At the r2SCAN meta-GGA level, K2BaSrI6 [R3] (-1% biaxial strain in the (0001) plane) shows a strain normal to the (0001) plane of 1.395 %.

At the DFT-LDA level, cubic Ni₄Al₃Ge [Im3̄m] shows a density of states within about 0.4 eV of the Fermi level of 0.352 states/eV per atom, a shear modulus (Hill average) of 70.03 GPa, a Young's modulus (Hill average) of 186.9 GPa, an energy of mixing from NiAl and NiGe in the Pm-3m structure of -21.87 meV/atom, a Poisson's ratio (Hill average) of 0.335 and a longitudinal speed of sound in a polycrystal of 6.340 km/s.

According to r2SCAN meta-GGA, trigonal MgZnO₂ [P3̄m1] (at 20 GPa) has a lattice constant a of 2.905 Å, a lattice constant c of 14.26 Å, a density of 5.814 g/cm³, a mean distance to the nearest neighbour of 2.049 Å, a shortest distance from O to its first shell of neighbours of 2.028 Å and a longest distance from O to its first shell of neighbours of 2.080 Å.

At the DFT-LDA level, hexagonal LiIBr₂ [P6₃/mmc] (remark: without LO-TO splitting) shows a highest zone-center phonon frequency of 288 cm⁻¹.

At the AM05 level, rhombohedral Ta₄W [R3̄m] (-3% uniaxial strain parallel to [112̄0]) shows a density of states within about 0.2 eV of the Fermi level of 1.067 states/eV per atom.

At the PET-OMat-S (machine-learned potential) level, tetragonal FeIr₂Rh [I4̄m2] (at 4 GPa) (remark: without LO-TO splitting) shows a highest zone-center phonon frequency of 227 cm⁻¹.

According to PBEsol+DMFT, WPd3 [Fmmm] has a largest lasting moment of a d shell in the paramagnet of 0.022 μB, a largest instantaneous moment of a d shell of 0.794 μB and a mass enhancement of the quasiparticles of 1.016.

According to r²SCAN+D3(BJ), orthorhombic InOCl [Pmmn] has a lattice constant a of 3.535 Å, a lattice constant b of 4.080 Å, a lattice constant c of 8.103 Å, a density of 4.725 g/cm³, a mean distance to the nearest neighbour of 2.263 Å and a mean distance from In to its 6 nearest neighbours of 2.296 Å. In experiments on it, the density is 4.64 g/cm³.

According to HSE06 hybrid DFT, trigonal Sn₂GeSTe₂ [P3m1] (at 2 GPa) has a calculated band gap of 0.46 eV.

At the HSE06+D3(BJ) level, triclinic PtGe₃S₄Se₂Te₂ [P1] shows a formation energy of -0.30 eV per atom.

According to DFT-LDA, MnCoIrSn [Pmmm] has a density of states within about 0.2 eV of the Fermi level of 0.857 states/eV per atom, a mean Fermi velocity of 2.337 10⁵ m/s, a spin polarisation near the Fermi level of 14.73 % and a largest spin moment on one atom of 3.150 μB.

At the N12 level, orthorhombic Ga₂InAsSb₂ [Imm2] (+3% uniaxial strain parallel to [001]) shows a volume of 28.8 Å³ per atom.